{"compound": "aluminum boride (AlB2)", "system": "film, in (10-11) orientation,, roughly 10 Å in thickness, outermost Al sites occupied by Ti", "method": "PBEsol", "WF [eV]": 4.3}
{"compound": "Li-Ta-Ir-Al compound LiTaIrAl", "space_group": "F-43m", "system": "(110) slab, t_film = 19.4 Å", "method": "EV93", "WF [eV]": 3.3}
{"compound": "Co-Ni-Cu compound Co4NiCu", "space_group": "P3m1", "system": "(11-20) slab, t_film = 4.9 Å", "method": "vdW-DF", "WF [eV]": 4.0}
{"compound": "Y-Rh-Au compound Y4Rh2Au", "space_group": "R-3m", "system": "(10-11) slab, t_film = 8.2 Å", "method": "HSE06", "WF [eV]": 2.7}
{"compound": "strontium cobalt platinum oxide (Sr2CoPtO6)", "space_group": "I4/m", "system": "(100) slab, t_film = 7.9 Å", "method": "LDA", "WF [eV]": 5.3}
{"compound": "Cu-In compound Cu7In6", "space_group": "R-3m", "system": "(10-11) slab, t_film = 8.9 Å", "method": "r²SCAN+D3(BJ)-ATM", "WF [eV]": 4.3}
{"compound": "Sc3Se2S", "space_group": "Immm", "system": "(001) slab, t_film = 5.7 Å", "method": "HSE06", "WF [eV]": 3.0}
{"compound": "Ti-Ru-Au compound Ti2RuAu", "space_group": "P4/mmm", "system": "(110) slab, t_film = 8.6 Å", "method": "r2SCAN", "WF [eV]": 4.4}
{"compound": "MoTaSi2C4", "space_group": "P3m1", "system": "(11-20) slab, t_film = 6.3 Å", "method": "PBEsol", "WF [eV]": 4.6}
{"compound": "iron rhodium silicide (FeRh4Si2)", "space_group": "R-3m", "system": "(0001) slab, t_film = 6.6 Å", "method": "r2SCAN", "WF [eV]": 4.6}
{"compound": "Lu-Pt compound Lu2Pt", "space_group": "Pnma", "system": "(010) slab, t_film = 9.2 Å", "method": "r²SCAN+SOC", "WF [eV]": 3.3}
{"compound": "indium gold antimonide (InAuSb2)", "space_group": "P3m1", "system": "(11-20) slab, t_film = 4.3 Å", "method": "PBEsol+D3(BJ)", "WF [eV]": 4.7}
{"compound": "Nb-W-Pt compound Nb6WPt", "space_group": "I4/mmm", "system": "(100) slab, t_film = 4.6 Å", "method": "PBEsol", "WF [eV]": 4.4}
{"compound": "Mg-Sc-Zn-In compound MgScZnIn", "space_group": "F-43m", "system": "(110) slab, t_film = 12.0 Å", "method": "r²SCAN+SOC", "WF [eV]": 4.2}
{"compound": "cobalt nickel arsenide (CoNiAs)", "space_group": "P-62m", "system": "(10-10) slab, t_film = 15.6 Å", "method": "AM05", "WF [eV]": 4.5}
{"compound": "Rh-Pt compound Rh5Pt3", "space_group": "P4/mmm", "system": "(110) slab, t_film = 9.6 Å", "method": "HSE06", "WF [eV]": 5.4}
{"compound": "Ca-Ga-Sn compound CaGa2Sn", "space_group": "Pnma", "system": "(100) slab, t_film = 10.7 Å", "method": "PBEsol", "WF [eV]": 3.7}
{"compound": "Au5Cu4", "system": "(001) film, about 7 Å thick", "method": "HSE06", "remark": "doubtful", "WF [eV]": 4.6}
{"compound": "LaHfAu2Ga2", "space_group": "P-6m2", "system": "(11-20) surface, 8.9 Å film", "method": "HSE12s", "WF [eV]": 4.2}
{"compound": "Mg-Sc-Ga compound MgScGa", "space_group": "P63/mmc", "system": "(10-10) slab, t_film = 8.2 Å", "method": "HSE06", "WF [eV]": 3.9}
{"compound": "In5P3As2", "space_group": "R-3m", "system": "(11-20) slab, t_film = 3.9 Å", "method": "r²SCAN+D4", "WF [eV]": 4.7}
{"compound": "Rh3Sn", "space_group": "I4/mmm", "system": "(100) surface, 7.9 Å film", "method": "WC", "WF [eV]": 4.6}
{"compound": "Ag-Cu compound Ag6Cu", "space_group": "R-3m", "system": "(11-20) slab, t_film = 5.7 Å", "method": "PBEsol", "WF [eV]": 4.3}
{"compound": "zirconium telluride (Zr5Te4)", "space_group": "I4/m", "system": "(101) slab, t_film = 14.3 Å", "method": "SG4", "WF [eV]": 3.3}
{"compound": "Y3AuZn2", "space_group": "P-3m1", "system": "(10-10) surface, 13.0 Å film", "method": "HSE06", "WF [eV]": 3.4}
{"compound": "La-Ni-In compound LaNi9In2", "space_group": "P4/mbm", "system": "(100) slab, t_film = 4.1 Å", "method": "AM05", "WF [eV]": 4.3}
{"compound": "Sr-Zn-In compound Sr3ZnIn", "space_group": "Cmcm", "system": "(001) slab, t_film = 8.5 Å", "method": "r²SCAN+D3(BJ)-ATM+SOC", "WF [eV]": 2.9}
{"compound": "L12 Rh3Ta", "system": "(111) slab, t_film = 8.9 Å", "method": "r²SCAN+SOC", "WF [eV]": 4.9}
{"compound": "GeSi8C", "space_group": "R3m", "system": "(11-20) slab, t_film = 7.4 Å", "method": "r2SCAN", "WF [eV]": 5.1}
{"compound": "indium aluminum nitride (In2AlN3)", "space_group": "P-3m1", "system": "(10-10) slab, t_film = 10.9 Å", "method": "HSE06", "remark": "doubtful", "WF [eV]": 5.0}
{"compound": "Sc2SbSe", "space_group": "P-6m2", "system": "(11-20) slab, t_film = 3.9 Å", "method": "r2SCAN", "WF [eV]": 4.3}
{"compound": "Sr-Pt-In compound SrPtIn", "space_group": "P213", "system": "(001) slab, t_film = 14.0 Å", "method": "HISS", "WF [eV]": 3.6}